Computed values

## VNbO<sub>4</sub> (space group I-4m2)
PET-OMat-S (machine-learned potential) results
average volume per atom: 13 Å³/atom

## LaSnPd<sub>2</sub> (space group P4/mmm)
DFT (PBE) results
average volume per atom: 22 Å³/atom

## Li3Ca2Ni (space group P63/mmc)
DFT (PBE) results
average volume per atom: 22 Å³/atom

## Nb<sub>5</sub>Co<sub>4</sub>P<sub>4</sub> (space group I4/m)
DFT (PBE) results
average volume per atom: 13 Å³/atom